Simulation summary

the In3 S4 (201) surface (C2/m) was studied in r2SCAN, where its work function equals 4.09 eV.
the C2 In1 Y3 (010) surface (Pmmn) was studied in r2SCAN, where its work function equals 3.91 eV.